DFT results

B2 VRu by BLYP -> ΔEf -0.22 eV atom⁻¹
orthorhombic Zn3SSe2 [No. 36] by DFT-HSE06 -> theoretical band gap 2.88 eV
orthorhombic Ba2Sc2AsP [No. 74] by DFT-r2SCAN -> lowest optical phonon frequency at Γ (imaginary shown as negative) 49.24 1/cm
orthorhombic La2PdSi3 [No. 25] by DFT-r2SCAN -> ΔEf -0.94 eV atom⁻¹